VMoP2 in P-6m2
functional: PBE
energy of formation: -0.5 eV/atom

titanium dioxide (anatase), -0.75% uniaxial strain along [001]
functional: PBE
lattice constant a: 3.811 Å
lattice constant c: 9.639 Å
density: 3.789 g/cm³
mean distance to the nearest neighbour: 1.949 Å
shortest distance from Ti to its first shell of neighbours: 1.949 Å
longest distance from Ti to its first shell of neighbours: 1.999 Å
experimental value: unstrained TiO2 (anatase, I41/amd): a = 3.784, c = 9.515 Å, density = 3.9 g/cm³

HfZr2Se6 in Immm
functional: MACE-MPA-0 (machine-learned potential)
volume: 23 Å³/atom

CuCr4VS8 in F-43m, -1.5% biaxial strain in the (001) plane
functional: PBE
remark: not the ground state
density: 3.949 g/cm³
mean distance to the nearest neighbour: 2.312 Å
shortest distance from Cr to its first shell of neighbours: 2.359 Å
longest distance from Cr to its first shell of neighbours: 2.446 Å
strain normal to the (001) plane: 1.513 %

Ir8Ge3Si in Pmm2
functional: PBEsol
density of states within about 0.4 eV of the Fermi level: 0.489 states/eV per atom

Nb5Te4 in I4/m
functional: vdW-DF
remark: doubtful: it includes the strain energy of another functional's geometry
energy of formation: -0.2 eV/atom

ZrTiSi2 in Pmmn, at 4 GPa
functional: PBEsol
longest distance from Zr to its first shell of neighbours: 3.002 Å
change in volume: -2.878 %

K2LiVS4 in Fddd, +1% biaxial strain in the (001) plane
functional: PBEsol
longest distance from V to its first shell of neighbours: 2.149 Å
strain normal to the (001) plane: -0.657 %